## trigonal Mg₃MnN₃ (magnesium manganese nitride) (#143)
LDA+U results
largest on-site spin moment: 2.094 μB

## Ta2VW3 (P4/mmm), (110) surface, 8.9 Å film
mBEEF results
remark: doubtful: it includes the strain energy of another functional's geometry
surface energy γ: 2.97 J/m^2

## monoclinic Ru-Cu-Al compound Ru₂Cu₃Al₅ (#12)
HSE03 results
N(E) within ~0.4 eV of EF: 0.257 states/eV per atom

## tetragonal SrCu₄As₂ (strontium copper arsenide) (#136), neutral point defect Asᵢ, 28-atom cell
r2SCAN+SOC results
N(E) within ~0.4 eV of EF: 0.262 states/eV per atom

## orthorhombic Ta-Nb-W-Co compound TaNbWCo₉ (#38), neutral point defect W_Co (next to 8 Co, 2 Nb, 1 Ta and 1 W), 24-atom cell, from the pure elements
PBEsol results
energy of formation: 1.46 eV

## monoclinic Ni-Ag-Cu-Sn compound NiAg₅Cu₆Sn₄ (#6), neutral point defect Ag_Cu (next to 2 Ag, 4 Cu, 2 Ni and 4 Sn), 32-atom cell
HSE06 results
N(E) within ~0.4 eV of EF: 0.240 states/eV per atom

## orthorhombic In₂TeS(110) slab (#31), 15.6 Å film
rMS-RPBEl results
EA: 4.00 eV

## tetragonal Ti-Nb-Al compound TiNb₂Al₂ (#127), point defect Hf_Ti, 1 in 6
SevenNet-l3i5 (machine-learned potential) results
ΔE_sub: -0.10 eV

## tetragonal HfTiC₂ (hafnium titanium carbide) (#129)
OFR2 results
N(E) within ~0.4 eV of EF: 0.150 states/eV per atom

## tetragonal Hf₃Ge₂ (hafnium germanide) (#127)
BLYP results
N(E) within ~0.4 eV of EF: 0.683 states/eV per atom

## tetragonal La₂Pd₃InSi₄ (lanthanum palladium indium silicide) (#115), point defect Cu_Pd (5-fold site), 1 in 12
HSE06 results
ΔE_sub: 1.43 eV

## orthorhombic YInO₃(100) slab, 11.6 Å film
HISS results
EA: 3.14 eV